{"formula": "rhombohedral AlCa₂O₆Ta", "sg": "R3", "case": "copper at an interstitial site", "xc": "the study of a defect (r²SCAN, against HSE06's band edges)", "formation energy of the defect with the Fermi level at mid-gap, under growth conditions that favour it [eV]": 1.92, "Cu_i formation energy (EF at midgap, elemental Cu reference) [eV]": 1.92}
{"formula": "Ca7Mg16BeF48", "sg": "Pm", "case": "(20-1) surface", "xc": "DFT (r2SCAN)", "specific surface energy [J m-2]": 0.55}
{"formula": "tetragonal K₂NbO₆Ta", "sg": "P4mm", "case": "(110) facet", "xc": "DFT (r2SCAN)", "valence band maximum below the vacuum level [eV]": 6.25}
{"formula": "orthorhombic C₃NbTa₂", "sg": "Immm", "xc": "DFT (r2SCAN)", "V/N [Å³/atom]": 11.2}
{"formula": "orthorhombic BiCs₂Cu", "sg": "Cmcm", "xc": "r²SCAN+rVV10", "ΔHf [eV/atom]": -0.32}
{"formula": "triclinic Hf₁₂O₂₃", "sg": "P1", "case": "neutral hafnium vacancy, Hf-rich", "xc": "DFT (r2SCAN)", "formation enthalpy [eV]": 5.20}
{"formula": "TmCu3I3Cl3", "sg": "P-31m", "case": "U: 8, valence: 3", "xc": "r²SCAN+U, with Tm³⁺ and U = 8 eV", "r2SCAN+U energy of the highest occupied 4f state [eV]": -8.7, "lowest empty 4f level in r2SCAN+U [eV]": 0.80}
{"formula": "CuGaOS", "sg": "P21/c", "xc": "the study of doping limits (r²SCAN, against HSE06's band edges)", "n-type doping limit below the CBM [eV]": 0.51, "p-type Fermi-level pinning energy above the valence-band maximum [eV]": -0.21}
{"formula": "tetragonal Gd₂NaOs₅Si₅", "sg": "P4/nmm", "xc": "DFT (r2SCAN)", "K0 [GPa]": 111}
{"formula": "rhombohedral CrLi₂O₄", "sg": "R3̄", "case": "(011̄2) facet, no spin", "xc": "DFT (r2SCAN)", "specific surface energy [J m-2]": 0.45}
{"formula": "Lu2Hf3ZrC3N3", "sg": "Pmma", "xc": "DFT (r2SCAN)", "total magnetic moment per atom [μ_B/atom]": 0.00}
{"formula": "KBaZnAlTe4", "sg": "I222", "xc": "r²SCAN+rVV10", "ΔHf [eV/atom]": -1.10}